Relaxed structures from a DFT study of Mg on C's site next to Si on C's site in C (Fd-3m)

They can include metastable forms and reference structures, such as a clean host or a free molecule. Learned potentials proposed many of the starting structures, and made any amorphous part.

A periodic cell (C254MgSi, charge -1, net moment 1 μB), relaxed in r2SCAN:
256
Lattice="-7.1201 7.1201 7.1201 7.1201 -7.1201 7.1201 7.1201 7.1201 -7.1201" pbc="T T T"
C 7.125 7.083 -7.082
C 6.233 6.206 -6.207
C 7.122 5.326 -5.326
C 5.341 7.115 -5.335
C 6.229 4.442 -4.443
C 9.787 4.45 -4.425
C 4.449 6.229 -4.448
C 8.006 6.23 -4.442
C 6.228 8.009 -4.449
C 3.559 3.56 -3.56
C 7.115 3.557 -3.556
C 5.338 5.337 -3.56
C 8.888 5.351 -3.555
C 3.562 7.124 -3.56
C 7.116 7.121 -3.56
C 5.339 8.899 -3.561
C 2.67 2.672 -2.667
C 4.447 4.446 -2.674
C 7.997 4.454 -2.664
C 2.674 6.237 -2.674
C 6.226 6.23 -2.672
C 4.45 8.01 -2.672
C 2.672 9.788 -2.669
C 9.739 2.693 -2.626
C 3.562 1.777 -1.777
C 7.111 1.781 -1.779
C 1.78 3.562 -1.78
C 5.337 3.555 -1.785
C 8.865 3.566 -1.755
C 3.559 5.335 -1.788
C 7.113 5.34 -1.783
C 5.338 7.117 -1.786
C 3.56 8.899 -1.781
C 1.785 10.675 -1.774
C 10.609 1.775 -1.744
C 2.686 0.882 -0.877
C 6.226 0.896 -0.895
C 9.752 0.893 -0.858
C 4.449 2.669 -0.891
C 7.989 2.673 -0.875
C 2.668 4.448 -0.893
C 6.223 4.44 -0.899
C 4.446 6.216 -0.906
C 8.007 6.232 -0.897
C 2.668 8.006 -0.895
C 6.23 8.008 -0.899
C 0.894 9.786 -0.885
C 2.68 11.557 -0.879
C 0.898 13.332 -0.88
C 0.928 2.666 -0.85
C 3.569 -0.005 0.006
C 7.114 0.014 -0.008
C 10.667 0 0.014
C 1.814 1.783 0.036
C 5.337 1.782 0
C 8.878 1.781 0.019
C -0.002 3.562 0.001
C 3.561 3.558 0.002
C 7.109 3.556 0.003
C 1.775 5.336 -0.003
C 5.339 5.321 -0.02
C 8.895 5.343 0.004
C 3.556 7.099 -0.026
C 7.124 7.114 -0.016
C 1.783 8.896 0.005
C 0.004 10.675 0.007
C 1.788 12.446 0.01
C 2.677 -0.899 0.899
C 6.235 -0.864 0.872
C 9.788 -0.888 0.896
C 0.901 0.882 0.908
C 4.453 0.894 0.893
C 8 0.898 0.898
C 11.57 0.89 0.892
C -0.889 2.672 0.892
C 2.687 2.667 0.909
C 6.224 2.671 0.893
C 9.787 2.671 0.893
C 0.885 4.448 0.89
C 4.448 4.445 0.886
C 8.007 4.444 0.888
C -0.895 6.237 0.896
C 2.662 6.221 0.883
C 6.227 6.197 0.855
C 0.883 8.006 0.89
C 4.436 7.968 0.852
C -0.89 9.788 0.894
C 2.69 9.767 0.911
C 0.899 11.557 0.902
C 7.143 -1.72 1.749
C 5.346 7.081 1.716
C 3.569 -1.788 1.791
C 10.678 -1.781 1.784
C 1.785 -0.005 1.79
C 5.34 0.013 1.776
C 8.904 0.014 1.784
C 0.001 1.777 1.784
C 3.569 1.782 1.791
C 7.114 1.784 1.785
C 10.682 1.783 1.781
C 1.78 3.558 1.782
C 5.337 3.557 1.78
C 8.901 3.558 1.781
C -0.01 5.335 1.781
C 3.555 5.335 1.777
C 7.121 5.324 1.766
C -1.782 7.124 1.784
C 1.753 7.099 1.778
C 3.541 8.795 1.762
C -0.002 8.899 1.782
C -1.782 10.675 1.786
C 1.793 10.668 1.796
C 6.261 7.974 2.463
C 6.275 -2.575 2.603
C 9.789 -2.667 2.671
C 4.446 -0.872 2.668
C 8.023 -0.864 2.664
C 2.671 0.894 2.675
C 6.229 0.898 2.672
C 9.794 0.897 2.67
C -2.669 2.669 2.669
C 0.888 2.669 2.67
C 4.454 2.67 2.675
C 8.01 2.671 2.672
C -0.896 4.446 2.669
C 2.664 4.445 2.67
C 6.229 4.443 2.666
C 9.797 4.442 2.67
C -2.67 6.229 2.67
C 0.872 6.216 2.668
C 4.444 6.226 2.665
C 8.034 6.203 2.651
C -0.894 8.01 2.672
C 2.631 7.968 2.657
C -2.672 9.789 2.673
C 0.887 9.786 2.675
C 7.121 -3.446 3.522
C 5.328 -1.737 3.549
C 7.163 7.065 3.496
C 8.909 -1.763 3.56
C 3.555 0.013 3.562
C 7.122 0.013 3.56
C 1.778 1.782 3.559
C 5.342 1.784 3.564
C 8.902 1.783 3.561
C -3.556 3.555 3.56
C -0.007 3.555 3.559
C 3.558 3.557 3.559
C 7.121 3.558 3.562
C -1.781 5.337 3.56
C 1.758 5.321 3.561
C 5.33 5.328 3.552
C 8.915 5.323 3.558
C -3.557 7.115 3.562
C -0.008 7.117 3.559
C 3.494 7.081 3.568
C -1.783 8.899 3.561
C 1.766 8.899 3.564
C 3.495 -3.497 3.667
C 6.018 -4.038 4.239
C 8.019 -2.642 4.446
C 6.227 -0.873 4.448
C 0.884 0.896 4.448
C -0.893 2.667 4.447
C 2.672 2.671 4.445
C 0.88 4.44 4.445
C -0.894 6.23 4.447
C 2.633 6.197 4.449
C 6.218 6.198 4.44
C -2.67 8.009 4.45
C -0.895 9.787 4.449
C 4.382 -2.575 4.497
C 2.651 -0.864 4.456
C 4.451 0.898 4.45
C 8.011 0.895 4.45
C 6.232 2.671 4.454
C -2.664 4.442 4.451
C 4.445 4.443 4.451
C 8.015 4.443 4.452
C -4.429 6.206 4.455
C 0.88 8.008 4.452
C 4.241 7.974 4.483
C 5.3 -3.446 5.343
C 7.119 -1.763 5.341
C 1.771 0.014 5.336
C 5.338 0.013 5.343
C 8.899 0.004 5.338
C -0.001 1.781 5.332
C 3.564 1.784 5.336
C 7.122 1.783 5.344
C -1.778 3.557 5.337
C 1.782 3.556 5.33
C 5.34 3.558 5.343
C -3.547 5.326 5.344
C -0.005 5.34 5.334
C 3.545 5.324 5.342
C 7.122 5.331 5.344
C -5.304 7.083 5.347
C -1.782 7.121 5.337
C 1.762 7.114 5.346
C 3.527 -1.72 5.364
C 5.274 7.065 5.384
C 7.302 -5.445 5.523
C 4.446 -4.443 6.22
C 2.656 -2.657 6.24
C 6.224 -2.642 6.241
C 4.442 -0.864 6.244
C 8.008 -0.884 6.229
C 2.677 0.898 6.222
C 6.229 0.895 6.232
C -2.667 2.666 6.229
C 0.903 2.673 6.211
C 4.45 2.671 6.232
C 2.667 4.444 6.229
C 6.23 4.443 6.236
C -0.886 4.454 6.219
C -2.663 6.23 6.227
C 0.882 6.232 6.229
C 6.265 -6.259 6.3
C 4.429 6.203 6.256
C 5.346 -5.336 7.124
C 3.557 -3.556 7.12
C 5.339 -1.763 7.131
C 3.562 0.014 7.126
C 7.116 0.004 7.121
C -1.778 1.779 7.107
C 1.797 1.781 7.1
C 5.34 1.783 7.123
C -3.546 3.548 7.135
C 0.024 3.566 7.086
C 3.559 3.558 7.122
C 1.782 5.343 7.116
C 5.337 5.323 7.137
C -1.776 5.351 7.11
C 4.45 -2.667 8.011
C 2.674 -0.888 8.009
C 0.92 0.893 7.974
C 4.448 0.897 8.016
C -0.848 2.693 7.96
C 2.671 2.671 8.008
C 4.448 4.442 8.018
C -2.647 4.45 8.009
C 0.898 4.463 7.998
C 0.035 1.775 8.831
C -1.675 3.624 8.837
C 5.338 -3.56 8.9
C 3.562 -1.781 8.9
C 1.792 0 8.889
C 3.559 1.783 8.903
C 1.779 3.564 8.898
C 2.67 0.89 9.792
C 0.878 2.677 9.788
Si -2.402 2.482 10.06
C 1.782 1.785 10.687
Mg -1.079 1.28 11.383
C 0.959 0.861 11.607
